crystal & symmetry & method & density of states within about 0.4 eV of the Fermi level [states/eV per atom] \\
\hline
La3Y2Se6 & C2/m & HSE06+D3(BJ) & 0.258 \\